| Crystal | Symmetry | System | Functional | Density ρ [g/cc] | Average distance from each atom to its closest neighbor [angstrom] | Cell parameter a [angstrom] | Cell length b [angstrom] | c-axis lattice parameter [angstrom] | Lattice angle β of the conventional cell [deg] |
|---|---|---|---|---|---|---|---|---|---|
| ordered Cd0.5Hg0.5Te | P2, No. 3 | superlattice, 1/1 stacking | PBE | 7.324 | 2.799 | 8.005 | 4.623 | 10.45 | 90.22 |